Calculated properties

Task: estimate the DD-PBE0 on HSE06 geometries result for Cu in an interstitial position next to an Al atom occupying a Hf lattice site in baddeleyite-type HfO2 (charge +3, spin 1/2, about C1 symmetry, nucleus: Hf with 7 O at 2.02 to 2.21 Å, 2.18 Å from the atom with the most spin) (remark: the isotropic part lacks core polarization).
Answer: isotropic ¹⁷⁷Hf hyperfine coupling a -16.0 MHz and axial ¹⁷⁷Hf hyperfine coupling b (A∥ = a + 2b) 0.63 MHz

Q: What does DFT-HSE06 give for Hf on Y's site next to interstitial O in cubic Y2O3 (space group Ia-3) (charge 0, spin 1/2, on the Y site with 6 O at a mean 2.28 Å, about C1 symmetry, nucleus: Hf with 7 O at 2.11 to 2.23 Å, part of the defect, 2.11 Å from the atom with the most spin) (remark: this charge is never the stable one; the isotropic part lacks core polarization)?
A: The isotropic ¹⁷⁷Hf hyperfine coupling a is -25.8 MHz and the axial ¹⁷⁷Hf hyperfine coupling b (A∥ = a + 2b) is -0.81 MHz.

Task: estimate the r2SCAN on HSE06 geometries result for the O vacancy next to an Y atom occupying a Zr lattice site in HfZrO4 (space group Pc) (polar orthorhombic phase, Hf and Zr in alternate (001) planes, charge 0, spin 1/2, on the O site with 1 Hf and 2 Zr at a mean 2.11 Å, about C1 symmetry, nucleus: Hf with 6 O at 2.03 to 2.20 Å, with the most spin) (remark: the isotropic part lacks core polarization).
Answer: isotropic ¹⁷⁷Hf hyperfine coupling a 139 MHz and axial ¹⁷⁷Hf hyperfine coupling b (A∥ = a + 2b) 9.81 MHz

Task: estimate the DFT-HSE06 result for H in an interstitial position next to a La atom occupying a Hf lattice site in zircon-type HfSiO4 (charge +2, spin 1, about C1 symmetry, nucleus: Hf with 8 O at 2.03 to 2.30 Å, 2.09 Å from the atom with the most spin) (remark: the defect's images may have set the spin's place; the isotropic part lacks core polarization).
Answer: isotropic ¹⁷⁷Hf hyperfine coupling a -8.98 MHz and axial ¹⁷⁷Hf hyperfine coupling b (A∥ = a + 2b) -0.31 MHz